Simulation summary

Formula & System & Functional & Remark & Result \\
\hline
gamma-BiB3O6 & native O interstitial & DD-RSH-CAM & - & transition level above valence band (+1/0) 1.61 eV; transition level below conduction band (+1/0) 4.44 eV; transition level above valence band (0/-2) 3.89 eV; transition level below conduction band (0/-2) 2.16 eV \\
α-Al2O3 & Hf incorporated on the Al sublattice complexed with C incorporated on the Al sublattice & DFT-r2SCAN & C_Al–Hf_Al(-3) has rearranged away from the named sites; the host may rearrange around C_Al–Hf_Al(-3); C_Al–Hf_Al(-4) can rearrange into a lower defect; C_Al–Hf_Al(-4) has rearranged away from the named sites; the host may rearrange around C_Al–Hf_Al(-4); C_Al–Hf_Al(-4) may not be converged & transition level above valence band (-3/-4) 5.63 eV \\